DFT results

Formula; Space group; System; Method; Barrier to splitting gaseous CH4 by a learned potential, which relaxed the structures [eV]; Barrier to splitting adsorbed CH4 by a learned potential, which relaxed the structures [eV]
ThMn₂Ge₂; I4/mmm; (001) facet; PET-MAD (on structures that it relaxed, not DFT); 0.48; 0.96